We ran RPBE on r²SCAN geometries on a Hf-for-Ta substitution (Hf_{Ta}) in N5Ta4 (I4/m) (remark: not checked against measurements) and found that its heat of solution of hafnium (references: bulk Hf and bulk Ta) is -1.25 eV. We ran optB86b-vdW on r²SCAN geometries on an interstitial Zn atom (Zn_{i}) in ditungsten carbide (P-31m) (remark: not checked against measurements) and found that its dissolution energy of Zn, referenced to bulk Zn is 4.02 eV.